DFT results

* Sr8Pt2In (C2/m): DFT-r2SCAN density of states at the Fermi energy 0.81 per eV per atom
* tetragonal PdPt$_4$Au$_4$ intermetallic (No. 139): DFT-r2SCAN real part ε$_1$ of the complex permittivity for 633 nm light -13, optical dielectric constant (imaginary part, 633 nm) 18
* LiY2Si2 (P4/mbm): DFT-r2SCAN volume per atom 21.6 Å3/atom
* monoclinic SrNi$_2$Sn$_2$ intermetallic (No. 12): DFT-r2SCAN reflectance trough wavelength 410 nm, reflectivity at the bottom of the spectral dip 36 %
* Sc2PdAg (P4/mmm): DFT-r2SCAN width of the hyperbolic region 0.00 eV, average interband ε₂ between 800 and 2500 nm 10
* rhombohedral HfZn$_3$ intermetallic (No. 166): DFT-r2SCAN worst-axis ρ$_{0λ}$ 18.6 ×10⁻¹⁶ Ω m²
* triclinic potassium thallium copper bromide (KTlCuBr$_4$) (No. 2): r2SCAN+U+rVV10 formation energy relative to the convex hull 35 meV/atom, density 4.86 g/cm^3, SOC-corrected formation energy -0.974 eV atom⁻¹
* CoV5(PO4)6 (P1): r2SCAN+U C$_{24}$ -12.9 GPa, C$_{25}$ 5.1 GPa, C$_{26}$ -32.8 GPa, C$_{34}$ -11.4 GPa, C$_{35}$ -20.0 GPa, C$_{36}$ -4.2 GPa
* monoclinic MnSnSbO$_6$ (No. 15): r2SCAN+U volume per atom 11.4 Å3/atom
* SrCaSn6 (R-3m): DFT-r2SCAN plasma frequency ω$_p$ 3.34 eV, √⟨v_F²⟩ 5.58 ×10⁵ m/s, resistivity–mean free path product (ρλ) 27.5 ×10⁻¹⁶ Ω m², smallest intraband plasma frequency 3.20 eV, maximum Drude plasma frequency 3.40 eV, electrical resistivity times electron mean free path (ρ·λ) for transport along the best axis 26.4 ×10⁻¹⁶ Ω m²
* Ba2BiAlTe5 (Cmc21): r2SCAN shifted to the HSE06 gap with spin–orbit coupling theoretical energy difference ΔE (absorption onset minus band gap) 0.16 eV, lowest photon energy with direct absorption coefficient α$_{dir}$ ≥ 10 μm⁻¹ 1.81 eV, direct contribution to the absorption coefficient at 589 nm 19 per μm, maximum theoretical PV efficiency for a 0.5-micrometer-thick absorber (direct absorption only) 27.6 %
* tetragonal calcium lanthanum oxide (CaLa$_2$O$_2$) (No. 139): r2SCAN+rVV10 EFG V$_{zz}$ (Ca) -0.27 ×10²¹ V/m², η$_Q$(Ca) 0.00, magnitude of the Ca quadrupole coupling constant 0.267 MHz, highest-frequency Ca NQR line 0.057 MHz, EFG V$_{zz}$ (La) 4.25 ×10²¹ V/m², η$_Q$(La) 0.00